formula  symmetry  system  functional  remark  result
cubic Pd2AgSe4  Fd-3m, no. 227  neutral Ag-on-Se antisite (Ag_Se), supercell of 56 atoms  PBEsol  -  electronic DOS in a window of about ±0.4 eV centered on the Fermi energy 0.498 states/eV per atom
hexagonal TiFeSi  P-62m, no. 189  -  r²SCAN  -  electronic DOS in a window of about ±0.4 eV centered on the Fermi energy 0.583 states/eV per atom; degree of spin polarisation around EF 16.47 %; maximum site-projected spin moment 1.320 μB
triclinic ScCu5Ga6Si  P1, no. 1  middle dopant pair  r²SCAN+D3(BJ)-ATM+SOC  -  electronic DOS in a window of about ±0.4 eV centered on the Fermi energy 0.250 states/eV per atom
fcc palladium  -  substitutional Nb dopant (Nb_Pd), substituted fraction x = 1/27  HSE06  -  electronic DOS in a window of about ±0.4 eV centered on the Fermi energy 1.094 states/eV per atom
monoclinic Y5ZrN6  C2/m, no. 12  -  r²SCAN  -  electronic DOS in a window of about ±0.4 eV centered on the Fermi energy 0.128 states/eV per atom
TaSn3S4Se4  P2/m  -  r²SCAN  -  electronic DOS in a window of about ±0.4 eV centered on the Fermi energy 0.162 states/eV per atom
orthorhombic Fe3NiB2  Fmm2, no. 42  -  LDA  -  electronic DOS in a window of about ±0.4 eV centered on the Fermi energy 0.839 states/eV per atom; degree of spin polarisation around EF -23.76 %; maximum site-projected spin moment 1.941 μB
Ba2Mg3In4Al  C222  Sn substituting for Mg (4-fold site), 1 in 9  r²SCAN  -  electronic DOS in a window of about ±0.4 eV centered on the Fermi energy 0.396 states/eV per atom
monoclinic TaSnPt2Se8  Pm, no. 6  neutral Se vacancy defect (Vac_Se) (site 5 of 8), supercell of 24 atoms  HSE03  -  electronic DOS in a window of about ±0.4 eV centered on the Fermi energy 0.201 states/eV per atom
U2Co3Si  P63/mmc  -  PBEsol  -  electronic DOS in a window of about ±0.4 eV centered on the Fermi energy 1.571 states/eV per atom; degree of spin polarisation around EF 3.07 %; maximum site-projected spin moment 0.110 μB
monoclinic Mo3VS6Se2  Cm, no. 8  neutral Mo vacancy defect (Va_Mo) (next to 2 S and 4 Se), supercell of 24 atoms  HSE06+D3(BJ)  doubtful: the cell, or its vacuum, may be too small for this result  electronic DOS in a window of about ±0.4 eV centered on the Fermi energy 0.256 states/eV per atom
monoclinic Au3Zn2Cu6  C2/m, no. 12  -  BLYP  -  electronic DOS in a window of about ±0.4 eV centered on the Fermi energy 0.263 states/eV per atom
tetragonal Pd9CuIn2  P4/mmm, no. 123  -  optB86b-vdW  -  electronic DOS in a window of about ±0.4 eV centered on the Fermi energy 0.846 states/eV per atom
TaFeSi  Pnma  Ti substituting for Ta, 1 in 8  r²SCAN  -  electronic DOS in a window of about ±0.4 eV centered on the Fermi energy 0.630 states/eV per atom
rhombohedral Ga2Al3N3P2  R3m, no. 160  S on the P site (S_P) (next to 1 Al and 3 Ga), substituted fraction x = 1/8  LDA  -  electronic DOS in a window of about ±0.4 eV centered on the Fermi energy 0.095 states/eV per atom
rhombohedral In4PAs3  R-3m, no. 166  neutral In vacancy defect (Vac_In) (next to 6 As), supercell of 32 atoms  EV93  -  electronic DOS in a window of about ±0.4 eV centered on the Fermi energy 0.523 states/eV per atom